DFT results

Crystal, Space group, System, Functional, Remark, Theoretical smallest direct gap [eV]
AgSbSe, "Pnma, #62", "uniaxial [001] strain of +1.6%, laterally clamped", B3LYP, "doubtful: the run may have ended in a false, metastable or unconverged electronic or spin state", 0.268
Li2BaPH, "Cmcm, #63", -, DFT (LDA), -, 1.103
C4H12F4O2Se2Sn2, P-1, -, r2SCAN+D3(BJ)-ATM, -, 4.228
Na2MgI4, Cmmm, -, DFT-HSE06, -, 4.426
Mg5ZnSSe5, R3, -, GW (G0W0@r2SCAN), -, 4.245
Sr2TiPbO6, "R3, #146", keeping the Sr2ZrPbO6 lattice, CAM-B3LYP, -, 5.878
Ag6AsPS8, Pm, -, GW (G0W0@r2SCAN), -, 1.811
TiSnS2Se2, "P-3m1, #164", -, r2SCAN+D3(BJ), -, 0.491